We ran ωB97M-V/SMD//B3LYP-D4 with 12 explicit outer waters on the neutral complex [Hf(C5H7O2)2(OH)2(H2O)] in water (pentagonal bipyramidal, singlet, ligand bound by 4 carbonyl O; ligand, in any protonation state: acetylacetonate) and found that its total IAO charge of the explicit outer hydration shell is -0.19 e.
When aqueous [Cr(C2H4NO2)(OH)(H2O)3]⁺ (octahedral, quartet, ligand bound by 1 amine N and 1 carboxyl O; ligand, in any protonation state: glycinate) is calculated with ωB97M-V/SMD//B3LYP-D4 with 12 explicit outer waters, the total IAO charge of the explicit outer hydration shell is 0.33 e.
We ran ωB97M-V/SMD//B3LYP-D4 with 12 explicit outer waters on [Mn(C4H3O6)(H2O)3]- (solvent: water) (octahedral, sextet, ligand bound by 1 alcohol O and 2 carboxyl O, protonated at alcohol O; ligand, in any protonation state: L-tartrate) and found that its total IAO charge of the explicit outer hydration shell is -0.26 e.
When the neutral complex [TeF3(OH)(H2O)] in water (sq. pyramidal, singlet) is calculated with ωB97M-V/SMD//B3LYP-D4 with 12 explicit outer waters, the total IAO charge of the explicit outer hydration shell is 0.20 e.